Calculated properties

1. InGaZnO4, recoiling O atom, layered, Ga/Zn-ordered structure, axes b < a < c, bonded to 2 Ga and 2 Zn, 182-atom cell at 0 K, kicked about 3° off [010], 33° from pointing at a bonded neighbour, on a line that passes 0.2 Å from the O atom 3.3 Å ahead: r2SCAN molecular dynamics (remark: may be off, as a trajectory didn't conserve energy well) peak kinetic energy of the most energetic secondary recoil for a primary recoil of 17.2 eV 2.2 eV
2. gallium mononitride (GaN) (P63mc, hexagonal), N PKA, wurtzite structure, bonded to 4 Ga, 192-atom cell at 0 K, kicked about 3° off [11-20], 38° from pointing at a bonded neighbour, on a line that passes 0.2 Å from the N atom 3.2 Å ahead: r2SCAN molecular dynamics (remark: may be off, as a trajectory didn't conserve energy well) peak kinetic energy of the most energetic secondary recoil for a primary recoil of 14.3 eV 1.2 eV